Computed values

Formula	Functional	Remark	Index of refraction at 1550 nm
a-Ge16Sb22Te62	r2SCAN with HSE06's shift	a learned potential made the glass	5.209